compound & space group & theory & remark & alloy formation enthalpy from the Pm$\bar{3}$m parent compounds CsCl and KCl [meV atom⁻¹] \\
\hline
cesium potassium chloride Cs$_{3}$KCl$_{4}$ & Im$\bar{3}$m & LDA & doubtful: the cell and its end members may not have kept one structure & 26.62 \\